DFT results

compound & case & method & remark & isotropic ²³Na hyperfine coupling a [MHz] & axial ²³Na hyperfine coupling b (A∥ = a + 2b) [MHz] \\
\hline
aluminium nitride & Na_{Al} center, charge -1, spin 1/2, about Cs symmetry, nucleus: Na with 4 N at 2.17 to 2.22 Å, part of the defect, 2.22 Å from the atom with the most spin & DD-PBE0 on HSE06 geometries & the isotropic part lacks core polarization & -8.99 & 12.5 \\
magnesium monoxide & Na_{Mg}-N_{O}, charge 0, spin 1, about C2v symmetry, nucleus: Na with 5 O at 2.15 to 2.22 Å and 1 N at 2.24 Å, part of the defect, 2.24 Å from the atom with the most spin & DFT-HSE06 & the isotropic part lacks core polarization & 1.89 & 4.68 \\